Formula  Symmetry  System  Method  Remark  Result
uranium lanthanum oxide (ULa$_2$O$_6$)  P-3m1  (11-20) slab, 3.9 Å film  r²SCAN  -  CBM depth below vacuum 3.1 eV
niobium vanadium antimonide (NbVSb$_4$)  Cm  hafnium substitutional on niobium, 1 in 6  PBEsol  -  electronic DOS in a window of about ±0.4 eV centered on the Fermi energy 0.381 states/eV per atom
Ti2Ni5Pd  I4/mmm  -  r²SCAN  -  formation energy from the elements -0.5 eV atom⁻¹
tantalum vanadium molybdenum carbide (Ta$_2$VMoC$_2$)  P3m1  neutral molybdenum interstitial, 24-atom cell  r2SCAN+SOC  -  electronic DOS in a window of about ±0.4 eV centered on the Fermi energy 0.436 states/eV per atom
aluminium monosulfide (AlS)  C2/m  -  r2SCAN+D3(BJ)  -  calculated band gap 1.6 eV
K$_2$CsAt$_3$  P-3m1  -  PET-MAD-S 1.6+D3(BJ) (machine-learned potential)  -  atomic volume 52 A^3/atom
zirconium monogermanide (ZrGe)  Pnma  gallium substitutional on germanium, 1 in 16  r²SCAN  -  energy of substitution 0.0 eV
Mg-Al compound Mg$_7$Al  I4/mmm  neutral magnesium interstitial, 40-atom cell  r²SCAN  -  greatest distance moved by any host atom 2.695 Å
vanadium tin sulfide (VSnS$_4$)  C2/m  -  HSE06+D3(BJ)  -  electronic DOS in a window of about ±0.4 eV centered on the Fermi energy 0.109 states/eV per atom; spin polarization ratio near the Fermi energy 63.36 %
(11-20) TaHfCN surface  P3m1  4.6 Å film  PBEsol  -  surface energy γ 3.4 J/m2
Zn$_3$Mg$_2$Se$_4$Te  R3m  neutral magnesium-site vacancy (next to 1 Se and 3 Te), 40-atom cell, from the pure elements  PBEsol  doubtful  defect formation enthalpy ΔH$_f$ 2.7 eV
Fe-Sn compound Fe$_5$Sn  C2/m  (100) slab, 14.3 Å film  r²SCAN  -  work function 3.9 eV
Pt-Pd-Ga compound PtPd$_3$Ga$_4$  R3  zinc substitutional on gallium (next to 6 Ga, 6 Pd and 1 Pt), 1 in 16  r2SCAN+SOC  doubtful: the k-mesh, or the interpolation on it, may be too coarse  electronic DOS in a window of about ±0.4 eV centered on the Fermi energy 0.304 states/eV per atom
Zr2SnS6  P-3m1  -  r2SCAN+D3(BJ)  -  unit cell dimension a 3.667 Å; lattice parameter c 17.61 Å
Ag-Cu compound AgCu$_4$  P4/nmm  (101) slab, 10.7 Å film  WC  -  electronic DOS in a window of about ±0.2 eV centered on the Fermi energy 0.310 states/eV per atom
orthorhombic perovskite scandium orthoaluminate  -  selenium substitutional on aluminum, 1 in 8  LDA  -  net spin magnetic moment per cell 0.999 μB; highest spin moment of any atom 0.346 μB
Ba-Zn-Ga compound BaZnGa  P6$_3$/mmc  neutral zinc-on-gallium antisite defect, 24-atom cell  r²SCAN  -  mean outward NN displacement Δr around the defect 0.069 Å; greatest distance moved by any host atom 0.069 Å
NiPo  P63/mmc  Mn substituting for Ni, 1 in 16  PBEsol  -  electronic DOS in a window of about ±0.4 eV centered on the Fermi energy 0.648 states/eV per atom; spin polarization ratio near the Fermi energy -4.29 %; net spin magnetic moment per cell 3.524 μB; highest spin moment of any atom 3.325 μB
Cu$_2$SrAsSb  P4/nmm  bismuth substitutional on antimony, 1 in 8  HSE06  -  energy of substitution 0.5 eV
SrRuRhP2  I-4m2  Zr substituting for Sr, 1 in 5  HSE06  -  electronic DOS in a window of about ±0.4 eV centered on the Fermi energy 0.316 states/eV per atom
Mg-La-Ag compound Mg$_3$La$_4$Ag  P4/mmm  neutral lanthanum-site vacancy (8-fold site), 32-atom cell, from the pure elements  HSE06  doubtful: it includes the strain energy of another functional's geometry  defect formation enthalpy ΔH$_f$ 1.9 eV
ordered GeTe$_{0.75}$Se$_{0.25}$  R-3m  -  SCAN+rVV10  doubtful: it includes the strain energy of another functional's geometry  formation energy from the elements -0.1 eV atom⁻¹
niobium nickel silicide (NbNiSi)  P4/nmm  (100) slab, 7.1 Å film  r2SCAN+rVV10  -  electronic DOS in a window of about ±0.2 eV centered on the Fermi energy 0.903 states/eV per atom
indium gallium aluminum sulfide (InGa$_2$AlS$_6$)  C2/c  neutral sulfur-site vacancy (next to 1 Al, 1 Ga and 1 In), 40-atom cell  HSE06  -  calculated largest energy gap near the Fermi level 1.974 eV; calculated E$_{LUMO}$ − E$_{HOMO}$ 1.974 eV
Ba-Pd-Ga-Sn compound Ba$_2$Pd$_3$Ga$_4$Sn  C222  neutral palladium-site vacancy (5-fold site), 30-atom cell  PBEsol  -  electronic DOS in a window of about ±0.4 eV centered on the Fermi energy 0.517 states/eV per atom
Dion–Jacobson Nb$_3$Ba$_2$CsO$_{10}$  -  neutral barium-site vacancy, 32-atom cell  r²SCAN  -  mean outward NN displacement Δr around the defect -0.009 Å; greatest distance moved by any host atom 0.177 Å
InGaAl3P5  R3m  (11-20) surface, 5.9 Å film  PBEsol  -  surface energy γ 0.9 J/m2
ZrTi2Sn2S10  C2/m  sheet, 1 layer  r2SCAN+rVV10  -  CBM depth below vacuum 5.8 eV
calcium manganese iridium germanide (CaMnIrGe$_2$)  I-4m2  (100) slab, 8.0 Å film  PBEsol  -  electronic DOS in a window of about ±0.2 eV centered on the Fermi energy 0.508 states/eV per atom; spin polarization ratio near the Fermi energy 6.13 %; highest spin moment of any atom 3.189 μB
Cu3SbS4  P-43m  -  GAM  -  electronic DOS in a window of about ±0.4 eV centered on the Fermi energy 0.364 states/eV per atom
magnesium scandium indium nitride (MgSc$_2$InN)  P4/mmm  -  r²SCAN  -  unit cell dimension a 4.452 Å; lattice parameter c 4.344 Å
barium gold indium oxide (Ba$_2$AuInO$_4$)  P4/mmm  cadmium substitutional on indium, 1 in 4  r2SCAN+rVV10  doubtful: the moment doesn't fit the electron count, so bands are partly filled on this k-mesh  net spin magnetic moment per cell 0.778 μB; highest spin moment of any atom 0.083 μB